First-principles data

PBEsol at r²SCAN's lattice run on α-quartz silicon(IV) oxide, C–Ga complex (C_Si–Ga_Si), charge 0, C1 symmetry, local vibrational mode: the 2nd highest of 2 (remark: its lab check passed, but had no case like this) finished: ν_harm = 1375 cm^-1